First-principles data

YNiC2 [No. 38]
functional: r²SCAN
interband part of Im ε(ω) at a photon energy of 0.5 eV: 3.8
interband part of Im ε(ω) at a photon energy of 0.75 eV: 4.5
interband part of Im ε(ω) at a photon energy of 1 eV: 5.2
interband part of Im ε(ω) at a photon energy of 1.25 eV: 6.7
interband part of Im ε(ω) at a photon energy of 1.5 eV: 11
interband part of Im ε(ω) at a photon energy of 2 eV: 16